CHf<sub>2</sub>Te (#194) by OFR2 => E<sub>f</sub> -0.98 eV per atom
FeGa (#221) by LAK (remark: doubtful: it relaxed to a cell whose proportions differ from the given one's by over 8%) => E<sub>f</sub> 0.13 eV per atom
ClFN<sub>4</sub>Sr<sub>4</sub> (#5) by PBEsol => E<sub>f</sub> -1.44 eV per atom
Mo<sub>3</sub>NbSe<sub>7</sub>Te (#156) by SevenNet-l3i5 (machine-learned potential) (remark: doubtful: it includes the strain energy of another functional's geometry) => E<sub>f</sub> -0.65 eV per atom
CoMgMn<sub>2</sub> (#216) by WC (remark: not the ground state; doubtful: it includes the strain energy of another functional's geometry) => E<sub>f</sub> 0.37 eV per atom
AuLaS<sub>2</sub> (#58) by PBEsol => E<sub>f</sub> -1.39 eV per atom
Ni2AgIr4 (Imm2) by r2SCAN => E<sub>f</sub> 0.15 eV per atom
BaH<sub>4</sub>Ti (#166) by RPA@r2SCAN (remark: doubtful: it includes the strain energy of another functional's geometry) => E<sub>f</sub> -0.21 eV per atom